Computed values

## Ta2MoB4 (Immm)
SevenNet-l3i5 (machine-learned potential) results
formation energy per atom: -0.60 eV/atom

## Sr2ScAlO6 (Fm-3m)
DFT-LDA results
formation energy per atom: -3.34 eV/atom